DFT results

Y5Au4Al (P4/mmm), (101) surface, 10.5 Å film by PET-OMat-S (machine-learned potential) -> surface energy 1.13 J/m²
AlZnAuSc(110) (F-43m), thickness t = 6.8 Å by PET-MAD-S 1.6 (machine-learned potential) -> surface energy 1.09 J/m²
Cr2WTiN2(110) (P4mm), thickness t = 8.3 Å by DFT-r2SCAN -> surface energy 2.06 J/m²
NbO2(100) (P-1), thickness t = 8.3 Å by MACE-MPA-0 (machine-learned potential) -> surface energy 0.69 J/m²
SnIrCa(100) (P4/nmm), thickness t = 4.4 Å by DFT-r2SCAN -> surface energy 0.98 J/m²
GaVHf(100) (P4/nmm), thickness t = 5.5 Å by DFT-HSE06 (remark: doubtful: it includes the strain energy of another functional's geometry) -> surface energy 2.43 J/m²
KGeO6I(11-20) (P312), thickness t = 10.1 Å by DFT-PBEsol -> surface energy 0.91 J/m²
Zr7Hf2(10-10) (P-62m), thickness t = 14.9 Å by DFT-r2SCAN -> surface energy 1.83 J/m²
In3Sb2(10-10) (P-3m1), thickness t = 8.5 Å by PET-OMat-S (machine-learned potential) -> surface energy 0.39 J/m²
Pd2LaMgGe2(10-10) (P-3m1), thickness t = 3.7 Å by r2SCAN+SOC -> surface energy 1.39 J/m²
RbICl(100) (P-1), thickness t = 18.3 Å by DFT-r2SCAN -> surface energy 0.18 J/m²
Al5Rh6Hf(010) (Cmmm), thickness t = 18.9 Å by DFT-PBEsol -> surface energy 1.98 J/m²
Ni2ZrLaGe2(11-20) (P-3m1), thickness t = 6.3 Å by DFT-HSE06 (remark: doubtful: it includes the strain energy of another functional's geometry) -> surface energy 1.73 J/m²
SnAuAs(11-20) (P3m1), thickness t = 5.9 Å by optB88-vdW (remark: doubtful: it includes the strain energy of another functional's geometry) -> surface energy 0.60 J/m²
Y4SiAs2Se(100) (I-4m2), thickness t = 14.3 Å by DFT-HSE06 (remark: doubtful: it includes the strain energy of another functional's geometry) -> surface energy 0.71 J/m²
CoPS (Pmn21), (010) surface, 17.5 Å film by mBEEF (remark: doubtful: it includes the strain energy of another functional's geometry) -> surface energy 1.49 J/m²
GaNi2La(10-10) (P6_3/mmc), thickness t = 3.6 Å by HSEsol (remark: doubtful: it includes the strain energy of another functional's geometry) -> surface energy 1.64 J/m²
Co3ZrSc2(101) (P4/mmm), thickness t = 11.8 Å by DFT-r2SCAN -> surface energy 2.25 J/m²
Mn(0001) (P6_3/mmc), thickness t = 5.9 Å by DFT (LDA) -> surface energy 3.37 J/m²
TiVW (P4/nmm), (100) surface, 7.7 Å film by r2SCAN+SOC (remark: doubtful: it includes the strain energy of another functional's geometry) -> surface energy 2.62 J/m²
Cd2CaCs2S4(010) (C2/m), thickness t = 4.2 Å by DFT-HSE06 -> surface energy 0.43 J/m²
SnO2(001) (Fd-3m), thickness t = 8.9 Å by DFT (LDA) (remark: doubtful: it includes the strain energy of another functional's geometry) -> surface energy 1.08 J/m²
Ni2Sc3Mg2(110) (Cmmm), thickness t = 3.6 Å by DFT-r2SCAN -> surface energy 1.38 J/m²
CrB2(11-20) (R-3m), thickness t = 4.3 Å by MACE-MPA-0 (machine-learned potential) -> surface energy 2.95 J/m²